{"compound": "wurtzite GaN", "space_group": "P6_3mc", "system": "V_Ga-Sn_Ga pair, net spin 1 μB at charge -1 and 0 μB at charge -2", "method": "DFT (r2SCAN)", "remark": "such values missed their lab check", "structural relaxation energy of the q = -1 state from the atomic positions of the q = -2 state [eV]": 0.37, "Huang–Rhys factor in charge state -1, starting from the geometry of charge state -2": 8.5, "ħω_eff, charge state q = -1, along the -1/-2 configuration coordinate [meV]": 33, "structural relaxation energy of the q = -2 state from the atomic positions of the q = -1 state [eV]": 0.52, "Huang–Rhys factor in charge state -2, starting from the geometry of charge state -1": 11, "ħω_eff, charge state q = -2, along the -1/-2 configuration coordinate [meV]": 40}
{"compound": "anatase (TiO2)", "system": "point defect Sn_Ti, charge 0, atom: O with 2 Ti at 1.96 Å and 1 Sn at 2.06 Å, 2.1 Å from the defect", "method": "DFT (r2SCAN)", "ground-state partial charge on oxygen from Bader analysis [e]": -1.21, "O Bader charge variation ΔQ with respect to the perfect lattice [e]": -0.05}
{"compound": "formation of the C2H4⁺/Ru(CO)⁻ ion pair in electron collisions with free Ru(C2H4)(CO) molecules", "method": "ωB97M-V//ωB97X-D3(BJ)", "remark": "not checked against measurements; a ground state's spin is unsure", "thermodynamic threshold (T = 0 K) [eV]": 10.62}
{"compound": "aqueous conversion of [TaCl2(OH)3(H2O)] (octahedral, singlet) to [TaOCl2(OH)(H2O)2] (octahedral, singlet)", "system": "balanced by liquid water", "method": "r2SCAN-D4/SMD//B3LYP-D4 with no outer waters", "remark": "not checked against measurements", "standard-state Gibbs free energy change (25 °C) [kJ mol⁻¹]": 9.5}
{"compound": "fragmentation of gaseous OAc into CO2 and CH3⁻ upon electron capture", "system": "parent molecule: the neutral radical of the acetato ligand", "method": "PBE0-D3(BJ)//ωB97X-D3(BJ)", "remark": "not checked against measurements", "thermodynamic threshold (T = 0 K) [eV]": -0.37}
{"compound": "ion-pair production in the gas phase (e + CuCl(OH) → CuCl⁺ + OH⁻ + e)", "method": "B2GP-PLYP-D3(BJ)//ωB97X-D3(BJ)", "remark": "not checked against measurements", "thermodynamic threshold (T = 0 K) [eV]": 10.21}
{"compound": "(100)-oriented HfF4 surface", "system": "reaction Hf* + F* + HBr(g) → HfBr* + HF(g) at a top Hf atom (originally bonded to 6 F), 1.52 nm² cell", "method": "HSE06-D3(BJ)//r2SCAN+rVV10", "remark": "not checked against measurements", "ΔE of ligand uptake [eV]": 0.12}
{"compound": "WSi2", "space_group": "I4/mmm", "system": "randomly distributed N interstitials, 3.2 per 100 lattice sites", "method": "DFT (PBEsol)", "typical N–N nearest-neighbor distance [angstrom]": 4.55, "typical d_NN(N→W) [angstrom]": 2.04, "typical d_NN(N→Si) [angstrom]": 1.77, "typical W–W nearest-neighbor distance [angstrom]": 3.17, "typical d_NN(W→Si) [angstrom]": 2.56, "typical Si–Si nearest-neighbor distance [angstrom]": 2.59}